[r²SCAN] Co1 Mn3 Na3 S8 (#166): states at the Fermi level per eV per atom of its element (Co 3d) = 0.20, states at the Fermi level per eV per atom of its element (Mn 3d) = 0.60, states at the Fermi level per eV per atom of its element (S 3p) = 0.32
[r²SCAN] Pt2 Y3 Zn1 (#123): states at the Fermi level per eV per atom of its element (Y 4d) = 0.57, states at the Fermi level per eV per atom of its element (Pt 5d) = 0.22, states at the Fermi level per eV per atom of its element (Zn 3d) = 0.011
[r²SCAN] In9 Ni4 Sm11 (#65): states at the Fermi level per eV per atom of its element (Sm 5d) = 0.71, states at the Fermi level per eV per atom of its element (Ni 3d) = 0.28, states at the Fermi level per eV per atom of its element (In 5s) = 0.035, states at the Fermi level per eV per atom of its element (In 5p) = 0.31
[r²SCAN] Fe1 Hf1 Ru1 Sc1 (#99): states at the Fermi level per eV per atom of its element (Sc 3d) = 0.43, states at the Fermi level per eV per atom of its element (Hf 5d) = 0.30, states at the Fermi level per eV per atom of its element (Fe 3d) = 1.70, states at the Fermi level per eV per atom of its element (Ru 4d) = 0.27